With BEEF-vdW, we obtain for the (1 0 0) facet of monoclinic Cu3Ni2Y2 (C2/m) (8.8 Å thick film) a density of states within about 0.2 eV of the Fermi energy of 0.594 states/eV per atom.
With DFT (PBEsol), we obtain for a slab cut parallel to the (001) plane of In2LaPd (about 11 Å thick, with tin in place of the outermost indium) a density of states within about 0.2 eV of the Fermi energy of 0.658 states/eV per atom.
With DFT (PBEsol), we obtain for As_Se (site 2 of 3) in orthorhombic SSe5Zn6 (Pmm2) (1 in every 10 substituted) a computed widest band gap in the vicinity of the Fermi level of 0.928 eV and a computed ε(lowest unoccupied) − ε(highest occupied) of 0.000 eV.
Calculations on neutral v_Ge (site 4 of 8) in monoclinic Ge8S3Se4Te (Pm) (32 atoms per supercell, pure elements as reference) with rVV10 yield a formation energy of 1.25 eV.
With hybrid DFT (HSE06), we obtain for a slab cut parallel to the (010) plane of FeO6Sr2Ta (about 11 Å thick, with selenium in place of the outermost oxygen) (remark: doubtful: the result may owe much to the strain of another method's geometry) a net magnetization of 0.40 μB per atom.
With DFT (PBEsol), we obtain for the (1 1 0) facet of cubic PtRhScZn (F-43m) (4.4 Å thick film) a density of states within about 0.2 eV of the Fermi energy of 0.369 states/eV per atom.
With HISS, we obtain for tetragonal Ag4CuIn (P4/mmm) (remark: doubtful) a density of states within about 0.4 eV of the Fermi energy of 0.249 states/eV per atom.
Calculations on a neutral O interstitial in MgY2Sn9 (P4/mmm) (24-atom cell, from the pure elements) with DFT (PBEsol) yield a formation energy of -2.31 eV.
With DFT-LDA, we obtain for Pb_Al (next to 2 N) in orthorhombic Al3NP2 (Imm2) (1 in every 27 substituted) a computed widest band gap in the vicinity of the Fermi level of 0.529 eV and a computed ε(lowest unoccupied) − ε(highest occupied) of 0.000 eV.
With DFT (r2SCAN), we obtain for Cu substituting for Ti in beta-Ti3Au (Pm-3n) (1 in 24) a density of states within about 0.4 eV of the Fermi energy of 0.997 states/eV per atom.
Calculations on Sr4Li4CuAg3O8 (Pm) with evGW0@PBEsol yield a computed band gap E_g of 3.08 eV.
With r²SCAN+SOC, we obtain for neutral v_Rh (4-fold site) in tetragonal AuGa4La2Rh3 (P-4m2) (30-atom simulation cell) a density of states within about 0.4 eV of the Fermi energy of 0.650 states/eV per atom.
Calculations on the (0 1 0) facet of orthorhombic Pt6Zn5Zr (Cmmm) (18.0 Å thick film) with r²SCAN+SOC (remark: doubtful: it includes the strain energy of another functional's geometry) yield a specific surface energy of 1.81 J m⁻².
Calculations on the (11-20) facet of trigonal CNNb2Ta2 (P3m1) (9.3 Å thick film) with HISS (remark: doubtful: it includes the strain energy of another functional's geometry) yield a specific surface energy of 3.45 J m⁻².
Calculations on a neutral H interstitial in PtNiCuAl (Pmmm) (32-atom cell) with DFT (PBEsol) yield a density of states within about 0.4 eV of the Fermi energy of 0.272 states/eV per atom.
With PBEsol+DMFT, we obtain for infinite-layer CaCuO2 a largest screened d-shell local moment in the paramagnetic phase of 0.218 μB and a max. d-shell μ_inst of 0.788 μB.
With PBEsol+D3(BJ), we obtain for Se substituting for Sb in K2AgSb (Cmcm) (12.5% Se) (remark: doubtful) a total spin moment m_s of the cell of 0.248 μB and a highest spin magnetic moment among all atomic sites of 0.009 μB.
With SCAN+rVV10, we obtain for the (001) surface of PdBiAs (P213) (12.7 Å film) a density of states within about 0.2 eV of the Fermi energy of 0.372 states/eV per atom.
With DFT (r2SCAN), we obtain for a slab cut parallel to the (010) plane of Al2Pt3ZnZr3 (film thickness ca. 12 Å, Miller–Bravais indices {10-10} in the hexagonal parent, Pd substitution at the outermost Pt positions) a work function φ of 3.81 eV.
Calculations on NbSn2 (I4/mcm) with hybrid DFT (HSE06) yield a density of states within about 0.2 eV of the Fermi energy of 0.473 states/eV per atom.
Calculations on Hf3Zr3RuS (P1) with DFT (r2SCAN) yield an average Hf nearest-neighbor distance of 2.529 angstrom.
With DFT (PBEsol), we obtain for the (100) surface of FeNi5Ga2 (I4/mmm) (5.5 Å film) a specific surface energy of 1.98 J m⁻².
Calculations on the (1 1 0) facet of orthorhombic InPd2RhSn2Y3 (Amm2) (3.6 Å thick film) with AM05 (remark: doubtful) yield a density of states within about 0.2 eV of the Fermi energy of 0.727 states/eV per atom.
With hybrid DFT (HSE06), we obtain for As_Te (site 1 of 5) in trigonal Cd4Mg2SeTe5 (P3m1) (1 in every 15 substituted) a computed widest band gap in the vicinity of the Fermi level of 1.426 eV and a computed ε(lowest unoccupied) − ε(highest occupied) of 0.000 eV.